* SrTiO3 (Amm2): RPBE (remark: doubtful: it includes the strain energy of another functional's geometry) energy of formation -2.95 eV per atom [measured: SrTiO3 (cubic, Pm-3m): formation enthalpy -1684 kJ/mol]
* ScLuO3 (I4/mcm): PBEsol energy of formation -3.07 eV per atom
* Pb4ZnSnTe6 (P-3m1): PBEsol (remark: doubtful: it includes the strain energy of another functional's geometry) energy of formation -0.29 eV per atom
* Cu2Mn2AsSb (P4mm): PET-OMat-S (machine-learned potential) (remark: not the ground state) energy of formation -0.04 eV per atom